DFT (LDA) predicts that a MnPdGa₂(110) slab (space group P4/mmm) (film thickness 3.9 Å) has a work function of 4.65 eV. DFT-PBEsol gives the neutral O vacancy (VO) (next to 1 Ta) in Sr₂TaO₄ (space group I4/mmm) (supercell size: 35 atoms, reference: pure elements) a formation energy of 5.67 eV. mTASK predicts that a neutral I self-interstitial (Iᵢ) in SrFeO₆I (space group P312) (cell size N_atoms = 27) (remark: not the ground state) has a total magnetic moment per cell of 14 μB and a highest spin moment of any atom of 4.252 μB. AM05 gives a ZrCoPt₂(100) slab (space group I4/mmm) (film thickness 7.8 Å) a work function of 3.90 eV.